compound & space group & system & observed & functional & result \\
\hline
Li6BN3 & R-3c & - & - & PBE & density 1.89 g/cm³; energy above competing phases 71 meV/atom; cohesive energy 3.76 eV/atom \\
Gd$_{2}$ReRu$_{3}$ & P6$_{3}$/mmc & - & - & r2SCAN & density 12.34 g/cm³; energy above competing phases -9 meV/atom; cohesive energy 5.98 eV/atom; states at Fermi level 0.79 per eV per atom \\
H$_{3}$PO$_{2}$ & Cmc2$_{1}$ & - & H3PO2 (phase not stated): density = 1.49 g/cm³ (298 K) & r²SCAN+rVV10 & density 1.37 g/cm³; energy above competing phases 97 meV/atom; cohesive energy 3.71 eV/atom \\
Y$_{2}$Pt & Pnma & no spin & - & r2SCAN & density 8.20 g/cm³; cohesive energy 5.64 eV/atom; states at Fermi level 0.931 per eV per atom \\
Rb$_{3}$CrI$_{5}$Cl & Amm2 & - & - & r²SCAN+rVV10 & density 3.67 g/cm³; energy above competing phases 87 meV/atom; cohesive energy 2.81 eV/atom \\
C$_{2}$HN$_{3}$Cl$_{4}$ & P1 & - & - & r²SCAN+D3 & density 1.77 g/cm³ \\
CuAl2-type Ta$_{2}$Ni & - & - & - & r2SCAN & density 15.06 g/cm³; cohesive energy 7.11 eV/atom; states at Fermi level 0.85 per eV per atom \\
Rb$_{2}$NiCoCl$_{6}$ & P4/mmm & - & - & r²SCAN+U+rVV10 & density 3.61 g/cm³; energy above competing phases 29 meV/atom \\